First-principles data

niobium metal (Im-3m, No. 229), Cr interstitial migration; DFT-r2SCAN (remark: this method missed its lab check); energy of the highest transition state relative to the substitutional impurity 2.80 eV